Computed values

| Compound | Symmetry | Case | Functional | Remark | Result |
|---|---|---|---|---|---|
| *CH3N(CH3)CHCHN(CH3)CH3 → *CH3N(CH3)CHCN(CH3)CH3 + *H over Co(0001) | - | - | harmonic transition-state theory on RPBE//rev-vdW-DF2 | the reactant is unbound in this method, so this means little | log10(k1/s⁻¹), forward step, T = 200 °C 9.1; log10(k1/s⁻¹), forward step, T = 300 °C 9.8; log10(k1/s⁻¹), forward step, T = 400 °C 10.4 |
| anatase titanium(IV) oxide | I41/amd | chromium atom occupying a titanium lattice site, in its lowest form at each charge | DD-r²SCAN | not checked against measurements | Ω_rel for q = -1 with EF at the valence-band maximum -0.5 Å^3; relaxation volume of the defect with charge -1, electron chemical potential at the CBM -0.2 Å^3 |
| BH2N(C(CH3)(NCH3))(CH3) adsorbed on Ni(111) | - | - | detailed balance with unit sticking on rev-vdW-DF2 | this method missed its lab check on binding energies | log10(kd/s⁻¹) for desorption at 200 °C -4.7; log10(kd/s⁻¹) for desorption at 300 °C -0.4; log10(kd/s⁻¹) for desorption at 400 °C 2.6 |
| a free-standing (100) film of 6 cation layers cut from non-polar orthorhombic (Pbcn) Hf0.5Zr0.5O2 | - | indexed on a 4.9 × 5.7 × 5.2 Å cell, Hf and Zr in alternate planes, at -1.5% biaxial strain, bare | r²SCAN+rVV10 | not checked against measurements; it may have no barrier to the lower form; only metastable | layer-averaged bond length for cation layer 1 (layer 1 at the face with the higher vacuum level) 2.033 Å; layer-averaged bond length for cation layer 2 (layer 1 at the face with the higher vacuum level) 2.086 Å; layer-averaged bond length for cation layer 3 (layer 1 at the face with the higher vacuum level) 2.088 Å; layer-averaged bond length for cation layer 4 (layer 1 at the face with the higher vacuum level) 2.092 Å; layer-averaged bond length for cation layer 5 (layer 1 at the face with the higher vacuum level) 2.139 Å; layer-averaged bond length for cation layer 6 (layer 1 at the face with the higher vacuum level) 2.058 Å |